First-principles data

LDA run on PdSe₆Br₂ (#2), S on the Br site (S(Br)), 1-in-6 replacement (remark: doubtful: it includes the strain energy of another functional's geometry) finished: substitutional energy = 1.1 eV
PET-OMAD-S (machine-learned potential) run on TaNb₄Se₂S₂ (#12), P on the S site (P(S)), 1-in-6 replacement finished: substitutional energy = 0.2 eV
r²SCAN run on TaVPd₆ (#123), Hf on the Ta site (Hf(Ta)), 1-in-4 replacement finished: substitutional energy = -1.6 eV
HSE run on CaRuRhC₂ (#119), Ag on the Ru site (Ag(Ru)), 1-in-5 replacement finished: substitutional energy = 2.9 eV
HSE run on SrAu₂Ag₂ (#139), Cu on the Ag site (Cu(Ag)), 1-in-10 replacement finished: substitutional energy = 0.3 eV
r2SCAN+rVV10 run on Lu2Ru2O7 (Fd-3m), Pb substituting for Ru, 1 in 8 finished: substitutional energy = 0.9 eV
GGA-PBEsol run on Rh₃Al (#139), Pb on the Al site (Pb(Al)), 1-in-8 replacement finished: substitutional energy = 2.4 eV
r2SCAN+rVV10 run on ordered In₀.₂₅Ga₀.₅Al₀.₂₅P (#111), Hg on the Ga site (Hg(Ga)), 1-in-8 replacement (remark: doubtful: it includes the strain energy of another functional's geometry) finished: substitutional energy = 2.0 eV
r2SCAN+rVV10 run on InAl₅Sb₆ (#156), Ge on the In site (Ge(In)), 1-in-4 replacement (remark: doubtful: it includes the strain energy of another functional's geometry) finished: substitutional energy = 1.2 eV
HSE run on PdNiGa (P4/nmm), Al substituting for Ga, 1 in 8 finished: substitutional energy = -0.5 eV
r²SCAN run on MgZn₆S₃Te₄ (#8), I on the Te site (I(Te)) (site 3 of 4), 1-in-12 replacement (remark: doubtful) finished: substitutional energy = 1.3 eV
GGA-PBEsol run on ordered Mg₀.₅Cd₀.₅Te (#8), Sb on the Cd site (Sb(Cd)) (site 1 of 2), 1-in-12 replacement finished: substitutional energy = 2.2 eV